{"compound": "Sr2CuTaO6", "space_group": "C2/m", "method": "r2SCAN+U", "computed band gap with spin-orbit coupling [eV]": 1.27}
{"compound": "tetragonal In3CsSb2Te2", "space_group": "I-4m2, No. 119", "system": "(001)-oriented surface", "method": "r2SCAN+rVV10", "surface energy [J/m²]": 0.33}
{"compound": "tetragonal Zn2GeAs5", "space_group": "I-42m, No. 121", "method": "r²SCAN", "volume [Å³ per atom]": 23.2}
{"compound": "WSi2O6", "space_group": "C2/c", "method": "r2SCAN+U", "free path beyond which half of the heat is carried at 300 K by the Boltzmann equation in r2SCAN+U [nm]": 17.2, "share of the heat-carrying phonons' scattering that is by four-phonon collisions at 300 K by the Boltzmann equation in r2SCAN+U [%]": 13.6}
{"compound": "tetragonal Nb2CdTl4O8", "space_group": "P-4, No. 81", "method": "r2SCAN with independent particles and HSE06's gap, at 589 nm", "birefringence at 589 nm, if that lies below the direct gap": 0.150, "refractive index at 589 nm, if that lies below the direct gap": 2.02}
{"compound": "wurtzite CdTe", "space_group": "P6_3mc, No. 186", "system": "temperature: 900, bands: hse06, carriers: electrons, doping: 19", "method": "strained cells' levels (r2SCAN, without spin-orbit coupling)", "electrons' deformation potential [eV]": 5.3}
{"compound": "orthorhombic WTaTlO6", "space_group": "Ima2, No. 46", "system": "temperature: 300", "method": "Boltzmann equation in r2SCAN", "mean lattice thermal conductivity at 300 K by the Boltzmann equation in r2SCAN [W/(m K)]": 1.63, "lattice thermal conductivity in its worst direction at 300 K by the Boltzmann equation in r2SCAN [W/(m K)]": 1.48, "ratio of the best direction's lattice thermal conductivity to the worst's at 300 K by the Boltzmann equation in r2SCAN": 1.25, "mean width of the phonons, as a share of their frequency, in r2SCAN at 300 K [%]": 6.4, "share of the lattice thermal conductivity that is tunnelling between modes at 300 K by the Boltzmann equation in r2SCAN [%]": 30.30}
{"compound": "monoclinic Ir2KO4", "space_group": "P2_1/m, No. 11", "system": "double counting: following, bands: r2scan, kelvin: 600", "method": "r2SCAN+DMFT at 600 K", "resistivity's change with a tenth of the assumed scattering rate [%]": 38, "paramagnet's electronic thermal conductivity at 600 K by DMFT [W/(m K)]": 1.6}
{"compound": "cubic Lu7SbSe7", "space_group": "F-43m, No. 216", "method": "r²SCAN", "volume [Å³ per atom]": 24.4}
{"compound": "KNa3Li4(O2)4", "space_group": "P-3m1", "system": "(10-12) surface, another cut", "method": "r²SCAN", "remark": "may be polar", "surface energy [J/m²]": 0.81}
{"compound": "rhombohedral Si3BC3P", "space_group": "R3m, No. 160", "method": "GW (G0W0@r2SCAN)", "computed band gap [eV]": 1.93}
{"compound": "monoclinic ordered IrGe0.25Si0.75", "space_group": "Pm, No. 6", "method": "r²SCAN", "spin polarisation of the current, negative for the minority spin [%]": 0.00, "lowest plasma frequency of any direction [eV]": 2.24, "highest plasma frequency of any direction [eV]": 6.31, "resistivity times mean free path [10⁻¹⁶ Ω m²]": 14.0, "resistivity times mean free path, along the best axis [10⁻¹⁶ Ω m²]": 7.6, "resistivity times mean free path, along the worst axis [10⁻¹⁶ Ω m²]": 36.7}